Crystal & Symmetry & Theory & Formation enthalpy [eV/atom] \\
\hline
uranium rhodium silicide (URh6Si4) & P-6m2, #187 & r2SCAN & -0.96 \\